Computed values

N12 gives Bi(Gd) in M-type GdTaO4 (C2/c) (1 in 4) a total magnetic moment per cell of 21 Bohr magnetons and a maximum local spin moment of 6.753 Bohr magnetons. PBEsol predicts that the (110) surface plane of Cs4TlCl5 (I4) (15.1 Å film) has an ionization energy of 4.92 eV. rev-vdW-DF2 predicts that GeBiSbTe4 (Cm) has a volume of 32.5 A^3/atom. SevenNet-0 (machine-learned potential) gives the (10-10) surface of K2AgVCl6 (P-3m1) (17.8 Å film) an E_surf of 0.07 J/m^2. PET-OMAD-S (machine-learned potential) gives Ti4InBiN2 (P-6m2) a bulk modulus K of 130 GPa. HISS predicts that Lu12AsPS8 (Amm2) (remark: doubtful: the cell and its end members may not have kept one structure) has a formation energy referenced to the Cmcm phases of Lu6AsS4 and Lu6PS4 of 0.251 meV per atom. r2SCAN+SOC predicts that neutral V(Sb) (next to 1 Ga and 3 In) in In3GaPSb3 (R3m) (32-atom cell) has a density of electronic states g(E) within roughly 0.4 eV on either side of the Fermi level of 0.139 states/eV per atom. r2SCAN predicts that neutral As(Al) (site 2 of 2) in GaAl2BAs4 (R3m) (32-atom cell) has a calculated electronic gap between occupied and empty levels of 0.000 eV. HSE06 predicts that the (100) surface of Sr2Pd2Ag (P4/mbm) (11.1 Å film) has a density of electronic states g(E) within roughly 0.2 eV on either side of the Fermi level of 0.321 states/eV per atom. optB88-vdW+U gives Be6Mn8Si6O24SeS (P23) (remark: not the ground state) a maximum local spin moment of 4.645 Bohr magnetons. rev-vdW-DF2 gives the (11-20) surface plane of TaNb2C2 (R-3m) (6.3 Å film) a calculated energy gap of 0.00 eV. HSE06 gives neutral Al(Sb) (site 4 of 6) in In6AlPSb6 (P1) (28-atom cell) a calculated largest eigenvalue gap in the neighborhood of the Fermi level of 0.387 eV and a calculated electronic gap between occupied and empty levels of 0.000 eV. SCAN+rVV10 predicts that the (001) surface plane of KGaSe2 (C2/c) (5.4 Å film) has an electron affinity χ of 2.60 eV. r2SCAN gives an atomically thin sheet of Co2TeO3Cl2 (P21/m) (1 layer) an electron affinity χ of 5.85 eV. HSE06 gives Zn(Al) in Ba2Al (I4/mmm) (1 in 9) (remark: doubtful) a substitution energy of -0.25 eV. PBEsol predicts that the (11-20) surface of Ti3WRu4 (R-3m) (4.3 Å film) has a work function of 4.48 eV. HSE06 gives neutral V(O) (site 4 of 4) in Mg2CuAs2O8 (P-1) (26-atom cell) a calculated electronic gap between occupied and empty levels of 3.059 eV, a total magnetic moment per cell of 2 Bohr magnetons and a maximum local spin moment of 0.760 Bohr magnetons. PBEsol predicts that Na3LiCa4Tl4Sn4 (P-43m) has a GH of 23.19 GPa, a Hill Young's modulus EH of 56.01 GPa, a highest Γ-point phonon frequency of the simulation cell of 251.8 1/cm, a ν_VRH of 0.207, a longitudinal sound speed in the polycrystalline material of 3.231 km s⁻¹ and a transverse sound velocity vt of the polycrystalline aggregate of 1.963 km s⁻¹. r2SCAN+rVV10 predicts that Sn(Ta) (next to 12 Co and 4 Ta) in TiTa3Co8 (P-4m2) (1 in 6) has a density of electronic states g(E) within roughly 0.4 eV on either side of the Fermi level of 1.032 states/eV per atom, a degree of spin polarisation around EF of -6.82 %, a total magnetic moment per cell of 21.19 Bohr magnetons and a maximum local spin moment of 1.520 Bohr magnetons. OFR2 gives Hf4Bi3Sb5 (Fmm2) (remark: doubtful) a density of electronic states g(E) within roughly 0.4 eV on either side of the Fermi level of 0.348 states/eV per atom. PBEsol gives Sr2CaTaO6 (C2/m) a density of electronic states g(E) within roughly 0.4 eV on either side of the Fermi level of 0.969 states/eV per atom. PBEsol gives the (11-20) surface plane of LiSrP (P-6m2) (6.4 Å film) an E_surf of 0.99 J/m^2. r2SCAN predicts that C substituting for N in Ba3FeN3 (P63/m) (1 in 12) (remark: doubtful: it includes the strain energy of another functional's geometry) has a substitution energy of 2.24 eV. PBEsol gives the (010) surface plane of Sc2Pt4AlSi (Amm2) (3.5 Å film) a work function of 3.66 eV.